Computed values

Task: estimate the r2SCAN+U result for orthorhombic BaYb$_{2}$NiO$_{5}$ (Immm).
Answer: magnetic moment 0.0 μ_B/atom

Task: estimate the DFT (r2SCAN) result for Hf4Ir7Ge6 (Im-3m).
Answer: V/N 16 A^3/atom

Task: estimate the DFT (r2SCAN) result for strontium molybdate (I222, #23).
Answer: G-modulus 28.6 GPa and elastic modulus 75.1 GPa
Experimentally, SrMoO4 (I41/a) has a shear modulus of 33 GPa and a Young's modulus of 87 GPa.

Q: What does PBE0 give for LiCaAlF6 (P-31c)?
A: The magnetic moment is 0.0 μ_B/atom.

Task: estimate the DFT (PBE) result for BeGdPt<sub>2</sub>Si (I4mm, #107).
Answer: largest local moment 7.01 Bohr magnetons, magnetization 0.00 T, modulus of the electron spin polarization P(E<sub>F</sub>) 0.0 % and energetic preference for ferromagnetism over the lowest-lying alternative ordering -24 meV per magnetic atom

Q: What does r2SCAN+U give for MnVO(PO4) (C2/c)?
A: The magnetic moment is 0.0 μ_B/atom.

Q: What does DFT (r2SCAN) give for InIr<sub>2</sub>PS<sub>3</sub> (Ima2, #46)?
A: The E<sub>f</sub> is -0.6 eV per atom.

Task: estimate the DFT (PBE) result for Al<sub>5</sub>Ni<sub>2</sub>Sc (Immm, #71).
Answer: E<sub>f</sub> -0.5 eV per atom

Task: estimate the r2SCAN+rVV10 result for BiLa<sub>3</sub>S<sub>6</sub> (Pmn2<sub>1</sub>, #31).
Answer: E<sub>f</sub> -2.0 eV per atom

Task: estimate the DFT (r2SCAN) result for Ac<sub>2</sub>O<sub>4</sub>Sr (R-3m, #166).
Answer: E<sub>f</sub> -3.4 eV per atom

Q: What does DFT (r2SCAN) give for TlCrSe2 (R-3m)?
A: The resultant moment per magnetic site with spin orientations relaxed is 3.01 Bohr magnetons.

Q: What does r2SCAN+rVV10 give for HgSe<sub>2</sub>W (P-6m2, #187)?
A: The V/N is 23 A^3/atom.

Q: What does DFT (r2SCAN) give for MnNiY (Cmcm, #63)?
A: The calculated density is 6.51 g/cm³, the formation energy ΔE<sub>cp</sub> relative to the most competing phases is 32 meV atom⁻¹, the cohesion energy is 4.23 eV per atom and the density of states at the Fermi energy is 0.63 per eV per atom.

Task: estimate the r2SCAN+rVV10 result for AuBr<sub>2</sub>Rb (R-3m, #166).
Answer: calculated density 5.73 g/cm³ and cohesion energy 2.92 eV per atom

Q: What does DFT (r2SCAN) give for dinickel nitride (P4/mmm, #123)?
A: The calculated density is 7.79 g/cm³, the formation energy ΔE<sub>cp</sub> relative to the most competing phases is 95 meV atom⁻¹, the cohesion energy is 4.61 eV per atom and the density of states at the Fermi energy is 0.66 per eV per atom.

Q: What does DFT (r2SCAN) give for AsEuYb (I4/mmm, #139)?
A: The calculated density is 8.13 g/cm³, the formation energy ΔE<sub>cp</sub> relative to the most competing phases is -7 meV atom⁻¹, the cohesion energy is 3.54 eV per atom and the density of states at the Fermi energy is 0.63 per eV per atom.